crystal, symmetry, case, theory, remark, calculated energy band gap [eV], experiment
PtLi7, Fm-3m, -, MS2, -, 0.0, -
Mn2Pd4InSb, R-3m, -, PBEsol, -, 0.0, -
ScSb2, P4/nmm, -, HSEsol, -, 0.0, -
C10H12N2O8S2, P-1, at 1 GPa, r2SCANh, -, 4.9, -
C6H2Ga2Cl2O4, P-1, -, HSE06+D3, -, 2.2, -
CsCl-type MnPd, -, "biaxial ε_∥ = -2.4%, (001) plane", OFR2, not the ground state, 0.0, "unstrained MnPd (P4/mmm): band gap 0 eV (metallic, no gap)"
Ba4Zr3O10, I4/mmm, -, SCAN, -, 3.7, -
K2RuF6, P-3m1, -, GAM, -, 0.0, -
Ni2Cu2In5Bi, P3m1, lattice parameters set to Ni2Ag2In5Bi values, HSE12s+SOC, -, 0.0, -
Hg5ZnSe5Te, P3, "+3% (0001) biaxial strain, out-of-plane dimension fixed", r2SCAN50, -, 2.3, -
InAlPAs, P3m1, -, optB88-vdW, -, 0.5, -
TiSn3S6Se2, C2, "biaxial ε_∥ = +1.6%, (100) plane", r2SCAN, -, 0.5, -
SnGe2SiSe8, P-4, "+1% (100) biaxial strain, out-of-plane dimension fixed", HSE06, -, 2.7, -
Sr2ZrTiO6, Fm-3m, -, HISS, -, 4.8, -
Hg6S2SeTe3, P3m1, -, PBE0, "doubtful: the run may have ended in a false, metastable or unconverged electronic or spin state", 0.6, -
Ag2CeN2, P-3m1, "biaxial ε_∥ = -1.2%, (0001) plane", r2SCAN-L, -, 0.0, -